DFT results

HfO2 (Pca21), Sc on Hf's site next to Zr on Hf's site, charge 0, spin 1/2, about C1 symmetry, nucleus: O with 1 Sc at 2.16 Å and 2 Hf at 2.24 to 2.25 Å, with the most spin by PBEsol on HSE06 geometries (remark: the electron may be partly the host's own) -> isotropic ¹⁷O hyperfine coupling a -22.3 MHz, axial ¹⁷O hyperfine coupling b (A∥ = a + 2b) -80.3 MHz, quadrupole coupling eQVzz/h of ¹⁷O -8.10 MHz, net spin on the atom (in its Voronoi cell) 0.543 electrons
alpha-alumina (R-3c), Au_Al center, charge +1, spin 1/2, about C1 symmetry, nucleus: O with 3 Al at 1.82 to 1.95 Å and 1 Au at 2.10 Å, 2.1 Å from the atom with the most spin by DD-PBE0 on HSE06 geometries -> isotropic ¹⁷O hyperfine coupling a -87.2 MHz, axial ¹⁷O hyperfine coupling b (A∥ = a + 2b) -37.8 MHz, quadrupole coupling eQVzz/h of ¹⁷O -4.15 MHz, net spin on the atom (in its Voronoi cell) 0.211 electrons
InGaZnO4 (P2/m), Hf on In's site next to Zn on Ga's site, Ga and Zn ordered in rows, charge +1, spin 1/2, on the In site with 6 O at a mean 2.19 Å, about Cs symmetry, nucleus: O with 1 Ga at 1.94 Å and 2 Zn at 2.05 Å, with the most spin by hybrid DFT (HSE06) -> isotropic ¹⁷O hyperfine coupling a -55.3 MHz, axial ¹⁷O hyperfine coupling b (A∥ = a + 2b) -125 MHz, quadrupole coupling eQVzz/h of ¹⁷O -12.7 MHz, field-gradient asymmetry η 0.19, net spin on the atom (in its Voronoi cell) 0.823 electrons, net s spin on the atom (in its PAW sphere) 0.013 electrons
MgO (Fm-3m), Ga on Mg's site next to Li on Mg's site, charge +1, spin 1/2, about Cs symmetry, nucleus: O with 5 Mg at 2.06 to 2.10 Å and 1 Li at 2.10 Å, 2.98 Å from the atom with the most spin, mean of 2 alike by DD-PBE0 on HSE06 geometries (remark: HSE06, which gave the structure, may spread the hole too far) -> isotropic ¹⁷O hyperfine coupling a -4.85 MHz, axial ¹⁷O hyperfine coupling b (A∥ = a + 2b) -6.92 MHz, quadrupole coupling eQVzz/h of ¹⁷O -0.83 MHz, net spin on the atom (in its Voronoi cell) 0.039 electrons
beta-Ga2O3 (C2/m), Al on Ga's site next to Ca on Ga's site, charge +1, spin 1, on the Ga site with 6 O at a mean 2.00 Å and the Ga site with 6 O at a mean 2.00 Å, about C1 symmetry, nucleus: O with 2 Ga at 1.87 to 1.88 Å and 1 Al at 1.90 Å, 5.41 Å from the atom with the most spin by r2SCAN on HSE06 geometries (remark: in a test radical the isotropic part was over 25% off the all-electron value) -> isotropic ¹⁷O hyperfine coupling a -10.4 MHz, axial ¹⁷O hyperfine coupling b (A∥ = a + 2b) -9.37 MHz
hexagonal germanium dioxide, Y_Ge center, charge 0, spin 1/2, about C1 symmetry, nucleus: O with 1 Ge at 1.81 Å and 1 Y at 2.48 Å, with the most spin by DD-PBE0 on HSE06 geometries (remark: a lower, rearranged state exists) -> isotropic ¹⁷O hyperfine coupling a -51.8 MHz, axial ¹⁷O hyperfine coupling b (A∥ = a + 2b) -138 MHz, quadrupole coupling eQVzz/h of ¹⁷O -14.7 MHz, net spin on the atom (in its Voronoi cell) 0.951 electrons
c-indium oxide, Mg_In–Si_In complex, charge +1, spin 1/2, on the In site with 6 O at a mean 2.18 Å and the In site with 6 O at a mean 2.19 Å, about C1 symmetry, nucleus: O with 1 Mg at 2.13 Å and 2 In at 2.13 to 2.24 Å, with the most spin by hybrid DFT (HSE06) (remark: a lower, rearranged state exists) -> isotropic ¹⁷O hyperfine coupling a -49.2 MHz, axial ¹⁷O hyperfine coupling b (A∥ = a + 2b) -128 MHz, quadrupole coupling eQVzz/h of ¹⁷O -13.7 MHz, field-gradient asymmetry η 0.17, net spin on the atom (in its Voronoi cell) 0.866 electrons, net s spin on the atom (in its PAW sphere) 0.013 electrons
baddeleyite (zirconia), Mo_Zr center, charge -1, spin 3/2, about C1 symmetry, nucleus: O with 3 Zr at 2.14 to 2.25 Å and 1 Mo at 2.16 Å, 2.16 Å from the atom with the most spin by DD-PBE0 on HSE06 geometries -> isotropic ¹⁷O hyperfine coupling a 1.33 MHz, axial ¹⁷O hyperfine coupling b (A∥ = a + 2b) 1.07 MHz, quadrupole coupling eQVzz/h of ¹⁷O -1.57 MHz, net spin on the atom (in its Voronoi cell) 0.059 electrons
ordered Hf0.5Zr0.5O2 (Pc), Al_Zr–C_O complex, polar orthorhombic phase, Hf and Zr in alternate (001) planes, charge 0, spin 1/2, on the O site with 1 Hf and 2 Zr at a mean 2.11 Å, about C1 symmetry, nucleus: O with 1 Zr at 2.03 Å and 2 Hf at 2.04 to 2.12 Å, 3.07 Å from the atom with the most spin by DD-PBE0 on HSE06 geometries -> isotropic ¹⁷O hyperfine coupling a -9.97 MHz, axial ¹⁷O hyperfine coupling b (A∥ = a + 2b) -1.85 MHz, net spin on the atom (in its Voronoi cell) 0.016 electrons
rutile tin dioxide (P42/mnm), Zn_Sn–Zn_Sn complex, charge -3, spin 1/2, about Cs symmetry, nucleus: O with 1 Sn at 2.10 Å and 2 Zn at 2.15 to 2.21 Å, with the most spin by r2SCAN on HSE06 geometries (remark: in a test radical the isotropic part was over 25% off the all-electron value) -> isotropic ¹⁷O hyperfine coupling a -102 MHz, axial ¹⁷O hyperfine coupling b (A∥ = a + 2b) -125 MHz
B4 zinc oxide, Ag_Zn–V_O complex, charge +2, spin 1/2, about Cs symmetry, nucleus: O with 3 Zn at 1.94 to 2.00 Å and 1 Ag at 2.04 Å, 2.04 Å from the atom with the most spin, mean of 2 alike by PBEsol on HSE06 geometries -> isotropic ¹⁷O hyperfine coupling a -7.90 MHz, axial ¹⁷O hyperfine coupling b (A∥ = a + 2b) -18.7 MHz, quadrupole coupling eQVzz/h of ¹⁷O -1.75 MHz, net spin on the atom (in its Voronoi cell) 0.117 electrons
hafnon (hafnium silicate), Y_Hf–V_O complex, charge 0, spin 1/2, about Cs symmetry, nucleus: O with 1 Si at 1.63 Å and 2 Hf at 2.11 to 2.31 Å, 3.29 Å from the atom with the most spin, mean of 2 alike by PBEsol on HSE06 geometries (remark: this charge is never the stable one) -> isotropic ¹⁷O hyperfine coupling a -3.48 MHz, axial ¹⁷O hyperfine coupling b (A∥ = a + 2b) -1.74 MHz, net spin on the atom (in its Voronoi cell) 0.021 electrons
alpha-quartz SiO2 (P3221), C on O's site next to interstitial K, charge +1, spin 1, about C1 symmetry, nucleus: O with 2 Si at 1.61 to 1.62 Å, 2.71 Å from the atom with the most spin by PBEsol on HSE06 geometries -> isotropic ¹⁷O hyperfine coupling a -8.21 MHz, axial ¹⁷O hyperfine coupling b (A∥ = a + 2b) -3.68 MHz, quadrupole coupling eQVzz/h of ¹⁷O -5.11 MHz, net spin on the atom (in its Voronoi cell) 0.053 electrons
hexagonal lanthanum oxide, Al_La–Zr_La complex, charge 0, spin 1/2, about Cs symmetry, nucleus: O with 1 Al at 1.84 Å, 1 Zr at 2.20 Å and 2 La at 2.49 Å, 2.2 Å from the atom with the most spin by DD-PBE0 on HSE06 geometries (remark: this charge is never the stable one) -> isotropic ¹⁷O hyperfine coupling a -8.33 MHz, axial ¹⁷O hyperfine coupling b (A∥ = a + 2b) -1.23 MHz, quadrupole coupling eQVzz/h of ¹⁷O -0.99 MHz, net spin on the atom (in its Voronoi cell) 0.020 electrons
anatase titanium dioxide, Cr_Ti center, charge +2, spin 1, about Cs symmetry, nucleus: O with 1 Cr at 1.62 Å and 2 Ti at 2.18 to 2.30 Å, 1.62 Å from the atom with the most spin by r2SCAN on HSE06 geometries (remark: a lower, rearranged state exists; the ground state is unsure; in a test radical the isotropic part was over 25% off the all-electron value) -> isotropic ¹⁷O hyperfine coupling a 8.43 MHz, axial ¹⁷O hyperfine coupling b (A∥ = a + 2b) 3.52 MHz
cubic Y2O3 (Ia-3), Al on Y's site, charge +2, spin 1, on the Y site with 6 O at a mean 2.28 Å, about C2 symmetry, nucleus: O with 3 Y at 2.24 to 2.34 Å, with the most spin, mean of 2 alike by PBEsol on HSE06 geometries -> isotropic ¹⁷O hyperfine coupling a -10.4 MHz, axial ¹⁷O hyperfine coupling b (A∥ = a + 2b) -42.0 MHz, quadrupole coupling eQVzz/h of ¹⁷O -9.61 MHz, net spin on the atom (in its Voronoi cell) 0.573 electrons
sinoite (disilicon dinitride oxide), B_Si–O_N complex, charge -1, spin 1/2, about C1 symmetry, nucleus: O with 2 Si at 1.60 to 1.64 Å, 2.92 Å from the atom with the most spin by hybrid DFT (HSE06) (remark: this charge is never the stable one) -> isotropic ¹⁷O hyperfine coupling a -51.6 MHz, axial ¹⁷O hyperfine coupling b (A∥ = a + 2b) -8.22 MHz, quadrupole coupling eQVzz/h of ¹⁷O -5.15 MHz, field-gradient asymmetry η 0.57, net spin on the atom (in its Voronoi cell) 0.073 electrons, net s spin on the atom (in its PAW sphere) 0.006 electrons
zinc-blende indium phosphide (F-43m), N_P–O_P complex, charge 0, spin 1/2, about Cs symmetry, nucleus: O with 3 In at 2.19 to 2.20 Å, part of the defect, 3.15 Å from the atom with the most spin by hybrid DFT (HSE06) -> isotropic ¹⁷O hyperfine coupling a -101 MHz, axial ¹⁷O hyperfine coupling b (A∥ = a + 2b) -5.35 MHz, quadrupole coupling eQVzz/h of ¹⁷O 5.87 MHz, field-gradient asymmetry η 0.02, net spin on the atom (in its Voronoi cell) 0.077 electrons, net s spin on the atom (in its PAW sphere) 0.011 electrons
tetragonal strontium titanate, Cr_Ti center, charge 0, spin 1, about C1 symmetry, nucleus: O with 1 Cr at 1.80 Å, 1 Ti at 2.14 Å and 4 Sr at 2.71 to 2.80 Å, 1.8 Å from the atom with the most spin by r2SCAN on HSE06 geometries (remark: some of the distortion may be the host's own; in a test radical the isotropic part was over 25% off the all-electron value) -> isotropic ¹⁷O hyperfine coupling a 1.67 MHz, axial ¹⁷O hyperfine coupling b (A∥ = a + 2b) -6.91 MHz